Simulation summary

Calculations on a C atom (in C12H14O3Y; bonded to 3 C and Y; C-C 1.41 to 1.49 Å, C-Y 2.71 Å) of the adsorbed product of the step O-Y(MeCp)2* + O3 → O-Y(MeCp)(MeCpO3)* (earlier: Y(MeCp)3 binds at O-H and loses MeCp as MeCpH) on α-cristobalite SiO2(101) slab with single (Q3) silanols at a coverage of 4.9 nm⁻² (at a coverage of 0.61/nm²) with PBEsol ΔSCF on r²SCAN+rVV10 geometries (remark: its lab check passed, but had no case like this; the product may have lower forms) yield a BE(C 1s) relative to E_vac of the surface prior to adsorption (single-line experimental calibration) of 290.38 eV.
Calculations on Li_i-N_O in baddeleyite-type hafnia (charge -1, spin 1/2, on the O site with 4 Hf at a mean 2.20 Å, about C1 symmetry, nucleus: Li with 3 O at 1.81 to 2.03 Å, 1 N at 2.04 Å and 6 Hf at 2.51 to 2.81 Å, part of the defect, 2.8 Å from the atom with the most spin) with HSE (remark: this charge is never the stable one) yield a ⁷Li isotropic hyperfine coupling constant of 43.6 MHz, a ⁷Li dipolar hyperfine coupling T (A∥ = a_iso + 2T) of 3.38 MHz, a CQ(⁷Li) of -0.12 MHz, a Voronoi atomic spin population ρ of 0.157 electrons, a s-orbital spin population in the atom's PAW sphere of 0.005 electrons and a l = 1 component of the spin population in the atom's PAW sphere of 0.013 electrons.